Computed values

silanol-terminated SiO2 (α-cristobalite, (101) face) with 4.9 single ≡Si–OH sites per nm², N atom (in C10H24N3W; bonded to 2 C and W) of the adsorbed product of the step O-H* + W(NtBu)2(NMe2)2 → O-W(NtBu)2(NMe2)* + HNMe2, surface coverage 0.61 nm⁻² | r²SCAN on r²SCAN+rVV10 geometries (remark: the product may have lower forms) | Bader charge of N (ground state) -1.24 e | Bader charge of N (with the core hole, counting its charge) -1.17 e | adsorbate's gain of Bader electrons with the core hole (which overstates the charge transfer) 0.12
beta-Si3N4, substitutional Ge impurity at the N site, charge -1, on the N site with 3 Si at 1.73 to 1.74 Å, atom: N with 3 Si at 1.69 to 1.77 Å, 2.8 Å from the defect | DFT (r2SCAN) | Bader charge of N (ground state) -2.33 e | change in the Bader charge of N (from the perfect crystal) 0.00 e
bare Mo(110), N atom (in N2; bonded to N, and to 3 Mo of the surface; one of 2 alike) of reacted N2O (split into N2 (on Mo) and O (on Mo)), coverage 0.89 per nm² | r²SCAN on r²SCAN+rVV10 geometries (remark: other products may be lower) | Bader charge of N (ground state) -0.70 e | Bader charge of N (with the core hole, counting its charge) -0.85 e | adsorbate's gain of Bader electrons with the core hole (which overstates the charge transfer) 0.96 | range of the initial-state N 1s shifts over the like atoms (highest less lowest) 0.13 eV
Ru(0001) with one fcc-bound H atom per top-layer Ru atom, N atom (bonded to 2 H and N, and to Ru of the surface) of intact adsorbed N2H4, surface coverage 0.99 nm⁻² | r²SCAN on r²SCAN+rVV10 geometries | Bader charge of N (ground state) -0.80 e | Bader charge of N (with the core hole, counting its charge) -0.98 e | adsorbate's gain of Bader electrons with the core hole (which overstates the charge transfer) 0.43
wurtzite GaN, substitutional Mo impurity at the Ga site, charge +3, atom: N with 1 Mo at 1.87 Å and 3 Ga at 2.08 Å, 1.9 Å from the defect | DFT (r2SCAN) | Bader charge of N (ground state) -1.44 e | change in the Bader charge of N (from the perfect crystal) 0.17 e
pristine NiSi(010) in the Pnma setting with b as the smallest lattice parameter, N atom (bonded to 2 H and C) of intact adsorbed aniline, surface coverage 0.89 nm⁻² | r²SCAN on r²SCAN+rVV10 geometries (remark: the thin slab distorts; the surface is metastable, as it has a lower form) | Bader charge of N (ground state) -1.36 e | Bader charge of N (with the core hole, counting its charge) -1.36 e | adsorbate's gain of Bader electrons with the core hole (which overstates the charge transfer) 0.65
bare CoSi2(111), ending in a Si-Co-Si trilayer, N atom (bonded to 2 C and Zr, and to Si of the surface; one of 3 alike) of intact adsorbed Zr(NMe2)4, coverage 0.91 per nm² | r²SCAN on r²SCAN+rVV10 geometries | Bader charge of N (ground state) -1.50 e | Bader charge of N (with the core hole, counting its charge) -1.33 e | adsorbate's gain of Bader electrons with the core hole (which overstates the charge transfer) 0.54
clean Si(100)-p(2×2) with buckled dimers, N atom (in C3H10NSi; bonded to H and Si, and to Si of the surface) of reacted SiMe3(NHSiMe3) (split into C3H9Si (on Si) and C3H10NSi (on Si)), surface coverage 0.85 nm⁻² | r²SCAN on r²SCAN+rVV10 geometries (remark: other products may be lower) | Bader charge of N (ground state) -1.96 e | Bader charge of N (with the core hole, counting its charge) -1.56 e | adsorbate's gain of Bader electrons with the core hole (which overstates the charge transfer) 0.17
V (No. 229), diffusion of interstitial N, at the highest-energy saddle point for 3D diffusion, N coordinated by 4 V | DFT (r2SCAN) (remark: run without spin, though r2SCAN would give the crystal moments) | Bader charge of N -1.61 e | Bader volume of N 10.0 Å³
sinoite (Si2N2O), substitutional F impurity at the O site next to an O-site vacancy, charge state -1 | DFT (r2SCAN) | Bader charge of N (one atom 4.4 Å from the defect's centre) -2.30 e | Bader charge of N (one atom 4.5 Å from the defect's centre) -2.30 e | Bader charge of O (one atom 4.7 Å from the defect's centre) -1.63 e
hydroxylated α-Al2O3(0001), with 15.3 bridging OH per nm², N atom (in C12H30HfN3; bonded to 2 C and Hf; one of 3 alike) of the adsorbed product of the step O-H* + Hf(NEt2)4 → O-Hf(NEt2)3* + HNEt2, coverage 0.73 per nm² | r²SCAN on r²SCAN+rVV10 geometries (remark: the product may have lower forms) | Bader charge of N (ground state) -1.28 e | Bader charge of N (with the core hole, counting its charge) -1.19 e | adsorbate's gain of Bader electrons with the core hole (which overstates the charge transfer) 0.14 | range of the initial-state N 1s shifts over the like atoms (highest less lowest) 0.18 eV
Fe (No. 229), one nitrogen atom captured by a single vacancy, ferromagnetic phase, 5 Fe in the first coordination shell of N | RPBE | Bader charge of N -1.10 e | Bader volume of N 9.2 Å³ | magnetic moment of N 0.13 μB | change in total magnetic moment from the perfect crystal -1.4 μB
monoclinic HfO2 (P21/c), Si on Hf's site next to interstitial N, charge +1, atom: N with 2 O at 1.42 to 1.49 Å, 1 Si at 1.80 Å and 2 Hf at 2.79 to 2.93 Å, part of the defect | DFT (r2SCAN) | Bader charge of N (ground state) -0.38 e
2H-AlN, substitutional W impurity at the Al site, charge state +3 | DFT (r2SCAN) | Bader charge of N (mean over 4 atoms 1.9 Å from the defect's centre) -1.89 e | Bader charge of N (one atom 3.0 Å from the defect's centre) -2.38 e | Bader charge of Al (mean over 3 atoms 3.1 Å from the defect's centre) 2.40 e | Bader charge of Al (mean over 7 atoms 3.2 Å from the defect's centre) 2.40 e
monoclinic Ga2O3, interstitial N, charge -1, on the O site with 3 Ga at 1.84 to 1.94 Å, atom: N with 1 O at 1.44 Å and 3 Ga at 1.91 to 1.99 Å, part of the defect | DFT (r2SCAN) | Bader charge of N (ground state) -0.88 e
p(2×2)-O/Ir(111) (0.25 ML, fcc hollow), N atom (in C10H28N5Ta; bonded to H, 2 C and Ta) of reacted Ta(NMe2)5 (split into C10H28N5Ta (on Ir and O) and 2 × H (on Ir)), surface coverage 0.98 nm⁻² | r²SCAN on r²SCAN+rVV10 geometries (remark: other products may be lower) | Bader charge of N (ground state) -1.19 e | Bader charge of N (with the core hole, counting its charge) -1.22 e | adsorbate's gain of Bader electrons with the core hole (which overstates the charge transfer) 0.46
Rh (No. 225), diffusion of interstitial N, at the highest-energy saddle point for 3D diffusion, N coordinated by 3 Rh | DFT (r2SCAN) | Bader charge of N -0.80 e | Bader volume of N 7.2 Å³
clean TiN(100), surface N atom (bonded to 5 Ti, and to Ru of the adsorbate; 0.1 Å below the adsorbate-free surface's top heavy atom) beside intact adsorbed (benzene)(1,3-cyclohexadiene)ruthenium, surface coverage 0.86 nm⁻² | r²SCAN on r²SCAN+rVV10 geometries (remark: partly dissociated, with a bond stretched by over 18%) | Bader charge of N (ground state) -1.67 e | Bader charge of N (with the core hole, counting its charge) -1.43 e
monoclinic HfO2(001) film with TaN(001) top and bottom electrodes, N atom (bonded to 1 Hf at 2.20 Å and 5 Ta at 2.25 to 2.40 Å; in the electrode's outer plane) in a stack | DFT (r2SCAN) (remark: one small model of the interface; the stack has a lower, rebuilt form) | Bader charge of N (ground state) -1.80 e
bare cubic TaN(100), distorted, surface N atom (bonded to 5 Ta, and to Si of the adsorbate; 0.6 Å below the adsorbate-free surface's top heavy atom) beside intact adsorbed SiH4, coverage 0.65 per nm² | r²SCAN on r²SCAN+rVV10 geometries (remark: the thin slab distorts; the surface is metastable, as it has a lower form; at best metastable, as a reacted form is lower) | Bader charge of N (ground state) -2.02 e | Bader charge of N (with the core hole, counting its charge) -1.61 e
bare (-111) surface of monoclinic ZrO2, N atom (bonded to 2 C and Hf, and to Zr of the surface; one of 2 alike) of intact adsorbed HfCp(NMe2)3, surface coverage 0.75 nm⁻² | r²SCAN on r²SCAN+rVV10 geometries | Bader charge of N (ground state) -1.29 e | Bader charge of N (with the core hole, counting its charge) -1.21 e | adsorbate's gain of Bader electrons with the core hole (which overstates the charge transfer) 0.22 | range of the initial-state N 1s shifts over the like atoms (highest less lowest) 0.23 eV
amorphous HfO2 between TiN(001) electrodes with 5.2 more O per nm², added N atom (bonded to 1 N at 1.38 Å, 2 Ti at 1.99 to 2.04 Å and 1 Hf at 2.28 Å; 1.2 Å outside the electrode's outer plane) at interstitial N (1.2 Å outside the electrode's outer plane) in a stack | DFT (r2SCAN) (remark: one small model of the interface; the stack has a lower, rebuilt form; includes a wider rearrangement of the stack) | Bader charge of N (ground state) -0.92 e
hexagonal BN, N-site vacancy, expt. lattice, Q = +1 | DFT (r2SCAN) (remark: the vacancy's electrons may be shared out unevenly) | Bader charge of N (mean over 2 atoms 3.6 Å from the defect's centre) -2.22 e
one additional N atom incorporated in an amorphous Ti37Al27C36 matrix, in one cell, at the highest saddle of the easiest endless path, with nearby atoms Al 1.81, Al 1.89, Ti 1.89 Å away | DFT (r2SCAN) (remark: a learned potential made the glass) | Bader charge of N -2.08 e | rough partial volume of N 6.2 Å³ | largest displacement of a host atom (one of Al) 0.40 Å
gaseous methyl isocyanide (CNMe), N atom (bonded to 2 C), gas phase, single molecule | r²SCAN on r²SCAN+rVV10 geometries | Bader charge of N (ground state) -1.55 e | Bader charge of N (with the core hole, counting its charge) -1.22 e
hafnon (HfSiO4), substitutional N impurity at the O site next to interstitial H, charge 0, atom: N with 1 H at 1.03 Å, 1 Si at 1.70 Å and 2 Hf at 2.17 to 2.29 Å, part of the defect | DFT (r2SCAN) | Bader charge of N (ground state) -1.79 e
clean NiAl(110), N atom (bonded to 2 C and Zr; one of 2 alike) of intact adsorbed Zr(NMe2)4, surface coverage 1.08 nm⁻² | r²SCAN on r²SCAN+rVV10 geometries | Bader charge of N (ground state) -1.28 e
hydroxylated bixbyite Y2O3(111) surface with 3.1 bridging OH groups per nm², N atom (in C6H6N; bonded to H and C, and to Y of the surface) of the adsorbed product of the step OH* + aniline → NHPh* + H2O, surface coverage 0.52 nm⁻² | r²SCAN on r²SCAN+rVV10 geometries (remark: the product may have lower forms) | Bader charge of N (ground state) -1.41 e | Bader charge of N (with the core hole, counting its charge) -1.27 e | adsorbate's gain of Bader electrons with the core hole (which overstates the charge transfer) 0.19